Simulation summary

Task: estimate the r²SCAN result for ZnMg₂O₃ (space group I4/mmm) (under uniaxial strain of -2.4% in the [110] direction).
Answer: strain energy 4.387 meV per atom and σ_uniaxial (tensile > 0) -6.316 GPa

Task: estimate the r²SCAN result for ZnO (space group F-43m) (+1.6% biaxial strain in the (110) plane).
Answer: strain energy 4.349 meV per atom and average in-plane stress (tensile positive) 3.669 GPa

Task: estimate the PET-MAD-S 1.6 (machine-learned potential) result for Ni₄Ti₂ZrHfGe₄ (space group Pm) (+3.38% [010]/[001] shear strain).
Answer: strain energy 5.051 meV per atom and shear stress component 2.945 GPa

Q: What does GFN1-xTB (tight binding) give for B3N2P (space group I-4m2) (-2.4% uniaxial strain along [110])?
A: The strain energy is 6.211 meV per atom and the σ_uniaxial (tensile > 0) is -10.56 GPa.